Fe2CrSe4 (P-1); DFT (r2SCAN); net magnetic moment: 0.00 μB/atom